Computed values

At the RPBE level, cubic CuTa (Pm-3m) shows a formation energy of 0.2 eV per atom.

According to SCAN, tetragonal HfSn3Se8 (I-42m) (remark: doubtful: it includes the strain energy of another functional's geometry) has a formation energy of -0.4 eV per atom.

According to PBEsol, tetragonal SrCaSn2O6 (P4/mmm) (remark: doubtful: it includes the strain energy of another functional's geometry) has a formation energy of -2.1 eV per atom.

According to PBE, Ni3Ga (Pm-3m) (remark: doubtful: it includes the strain energy of another functional's geometry) has a formation energy of -0.3 eV per atom.

At the PBEsol level, Mg2LaSbO6 (R-3) shows a formation energy of -2.5 eV per atom.

At the PBE level, Lu5Nd3VCd3 (P63mc) shows a formation energy of -0.1 eV per atom.

According to PET-OMAD-S (machine-learned potential), monoclinic Nb5Pt3Si8 (Pm) has a formation energy of -0.6 eV per atom.

According to PBE, trigonal AuCu9In2 (P3m1) has a formation energy of 0.2 eV per atom.

According to PBEsol, YInGa2O6 (P-3m1) has a formation energy of -2.3 eV per atom.

At the PBEsol+D3 level, tetragonal In2GaAs3 (I-4m2) (remark: doubtful: it includes the strain energy of another functional's geometry) shows a formation energy of -0.2 eV per atom.

According to PBEsol, tetragonal CoAgAl2 (P4/mmm) has a formation energy of -0.4 eV per atom.

According to PBE, orthorhombic BaSrHf2O6 (Pmm2) has a formation energy of -3.4 eV per atom.

At the PBE+U level, orthorhombic BaYFe3O7 (Cmm2) shows a formation energy of -2.4 eV per atom.

At the PBE level, rhombohedral V3BiSb (R-3m) shows a formation energy of 0.0 eV per atom.

At the PBE level, rhombohedral SnSi4CGe4 (R3m) shows a formation energy of 0.3 eV per atom.

At the PBEsol level, tetragonal Ba2SrZr3O9 (P4/mmm) (remark: doubtful: it includes the strain energy of another functional's geometry) shows a formation energy of -3.4 eV per atom.

According to revPBE, WHfCN (P4/mmm) (remark: doubtful: it includes the strain energy of another functional's geometry) has a formation energy of -0.4 eV per atom.

At the optB88-vdW level, rhombohedral LiInI4 (R-3m) shows a formation energy of -1.0 eV per atom.

At the PBE+U level, orthorhombic Na2CaNiF7 (Ima2) shows a formation energy of -2.9 eV per atom.

At the PBE level, trigonal Ga3Al2InN3P3 (P31m) shows a formation energy of -0.4 eV per atom.

According to PBE, an isolated sheet of Pt2Se3S (remark: doubtful: it includes the strain energy of another functional's geometry) has a formation energy of -0.4 eV per atom.

At the PBE level, MnFe3 (P-6m2) (remark: doubtful: it includes the strain energy of another functional's geometry) shows a formation energy of 0.2 eV per atom.

At the SevenNet-l3i5 (machine-learned potential) level, Fe3Pt2 (P4/mmm) shows a formation energy of -0.2 eV per atom.

At the PBE level, hexagonal Er2Mn12P7 (P-6) shows a formation energy of -0.7 eV per atom.